Compound; Symmetry; System; Theory; Remark; Result
InPd3Mg4; #123; -; HSE06; -; lowest Γ-point phonon frequency excluding acoustic modes (imaginary reported as negative) 63.32 1/cm
orthorhombic NiGe; Pnma; -1% biaxial strain in the (001) plane; LAK; -; density of states within about 0.2 eV of the Fermi energy 0.310 states/eV per atom
Sc2Te2Se; Cc; -; HSE06; -; computed band-gap energy 1.20 eV
Au2HfMg; #225; -; r²SCAN+rVV10; -; volume 18.2 A^3/atom
TiRuGe; P63/mmc; -; LDA; doubtful; density of states within about 0.2 eV of the Fermi energy 0.624 states/eV per atom
A15 SnV3; -; (001) in-plane biaxial strain of +1%; MS1; -; "density of states within about 0.2 eV of the Fermi energy 1.371 states/eV per atom; energy relative to the unstrained structure 3.129 meV per atom; average in-plane stress (tensile positive) 3.599 GPa"
Co2YSiSb; #107; -; mBEEF; -; "density of states within about 0.2 eV of the Fermi energy 0.459 states/eV per atom; spin polarization near EF 8.79 %; highest spin moment of any atom 0.792 Bohr magnetons"
ZnRuTiHf; #139; -; HISS; -; computed band-gap energy 0.00 eV